{"formula": "GaAl6P3As4", "sg": "Imm2", "case": "neutral Ga-on-As antisite (site 4 of 4), 28-atom cell", "xc": "DD-r2SCANH", "remark": "doubtful: a hybrid seldom loses a moment, so this one has probably kept a false state from its start", "calculated widest gap near the Fermi level [eV]": 0.702, "calculated gap between filled and empty levels [eV]": 0.000, "net spin moment of the cell [μB]": 0.000, "largest spin moment on one atom [μB]": 0.000}
{"formula": "TaRuCoAl", "sg": "F-43m", "case": "Zn substituting for Al, 1 in 8", "xc": "vdW-DF2", "remark": "doubtful: it includes the strain energy of another functional's geometry", "substitution energy [eV]": 1.08}